- Ru3Sn7 in Im-3m: r²SCAN lattice parameter a 9.402 Å; vs experimental value: a = 9.35 Å (D8f)
- HfRh in Pm-3m: BLYP sound velocity, longitudinal 3.89 km s⁻¹, shear-wave speed 1.36 km s⁻¹, θ_Debye 172 K; vs experimental value: HfRh (phase not stated): Debye temperature = 270 K (calorimetric, annealed 3 h at 1600 C)